First-principles data

## bcc Mo(110)/Cl (3.6 atoms/nm²)/bcc Mo(110) interface, listed from the bottom up, close-packed rows parallel
DFT-PBEsol results
remark: the same calculation in r2SCAN missed its lab check; an idealized interface
work of separation (at the weakest cut): 3.64 J/m²